| compound | case | method | remark | thermochemical threshold at 0 K [eV] |
|---|---|---|---|---|
| gas-phase dissociative ionization e⁻ + SiMe2(NCO) → SiMe2⁺ + NCO + 2 e⁻ | - | r2SCAN-D4//ωB97X-D3(BJ) | not checked against measurements | 11.78 |
| formation of the Ni(CO)2⁺/PF3⁻ ion pair in electron collisions with free Ni(CO)2(PF3) molecules | - | ωB97M-V//ωB97X-D3(BJ) | not checked against measurements; the double hybrid and the other functionals disagree | 8.83 |
| electron-induced dipolar dissociation of gaseous As(O)H2 into O⁻ and AsH2⁺ | - | B2GP-PLYP-D3(BJ)//ωB97X-D3(BJ) | not checked against measurements | 11.13 |
| the gas-phase dissociative electron attachment e⁻ + Ga(OAc) → Ga⁻ + OAc | - | CCSD(T)//ωB97X-D3(BJ) | not checked against measurements; an atom's spin-orbit lowering may be too small | 4.51 |
| gas-phase dissociative electron attachment e⁻ + ZnEt(NHMe) → ZnEt⁻ + NHMe | - | ωB97M-V//ωB97X-D3(BJ) | not checked against measurements | 2.40 |
| the gas-phase dissociative ionization e⁻ + n-C3F7 → CF3CF2CF⁺ (rearranged) + F + 2 e⁻ | parent molecule: heptafluoropropyl radical | ωB97M-V//ωB97X-D3(BJ) | not checked against measurements | 13.81 |
| formation of the Ir(PF3)⁺/PF3⁻ ion pair in electron collisions with free Ir(PF3)2 molecules | - | r2SCAN-D4//ωB97X-D3(BJ) | not checked against measurements; includes a large, rough spin-orbit shift | 10.25 |
| the gas-phase dissociative ionization e⁻ + BH2(NMe2) → BH(NMe2) + H⁺ + 2 e⁻ | - | ωB97M-V//ωB97X-D3(BJ) | not checked against measurements | 18.03 |
| the gas-phase dissociative electron attachment e⁻ + BMe2(NMe2) → BMe(NMe2) + CH3⁻ | - | B2GP-PLYP-D3(BJ)//ωB97X-D3(BJ) | not checked against measurements | 4.28 |
| the gas-phase dissociative ionization e⁻ + AlF3(OMe2) → AlF2(OMe2) + F⁺ + 2 e⁻ | - | PBE0-D3(BJ)//ωB97X-D3(BJ) | not checked against measurements | 24.28 |
| the gas-phase dissociative electron attachment e⁻ + CHBr → CBr + H⁻ | - | B2GP-PLYP-D3(BJ)//ωB97X-D3(BJ) | not checked against measurements; a ground state's spin is unsure | 2.81 |
| gas-phase dissociative ionization e⁻ + CoCp(CO) → CoCp⁺ + CO + 2 e⁻ | - | PBE0-D3(BJ)//ωB97X-D3(BJ) | not checked against measurements | 8.74 |
| gas-phase dissociative ionization e⁻ + Zr(NHMe)4 → Zr(NHMe)3⁺ + NHMe + 2 e⁻ | - | PBE0-D3(BJ)//ωB97X-D3(BJ) | not checked against measurements | 9.11 |
| the gas-phase dissociative ionization e⁻ + GaMe(NH2) → Ga(NH2)⁺ + CH3 + 2 e⁻ | - | r2SCAN-D4//ωB97X-D3(BJ) | not checked against measurements | 9.63 |
| the gas-phase dissociative ionization e⁻ + LaO → La⁺ + O + 2 e⁻ | - | B2GP-PLYP-D3(BJ)//ωB97X-D3(BJ) | not checked against measurements; an atom's spin-orbit lowering may be too small | 13.44 |
| the gas-phase dissociative ionization e⁻ + MoCpCl(CO) → MoCpCl + CO⁺ + 2 e⁻ | - | B2GP-PLYP-D3(BJ)//ωB97X-D3(BJ) | not checked against measurements | 15.48 |